Simulation summary

According to r²SCAN+rVV10, an unsupported 5-cation-layer Hf₀.₅Zr₀.₅O₂ (101) slab cleaved from the tetragonal P42/nmc phase (indexed using lattice parameters 3.6, 3.6 and 5.2 Å, alternating planes of hafnium and zirconium, uptake of 4 H₂O per 45 Å² cell on each face) (remark: not checked against measurements; it may have no barrier to the lower form; sensitive to the arrangement of H; only metastable; the k-mesh can miss a band edge) has an ionisation energy (face with the higher vacuum level) of 5.87 eV, an ionisation energy (face with the lower vacuum level) of 5.84 eV, an electron affinity (face with the higher vacuum level) of 1.07 eV, an electron affinity (face with the lower vacuum level) of 1.05 eV and a theoretical band gap (counting any surface states) of 4.8 eV.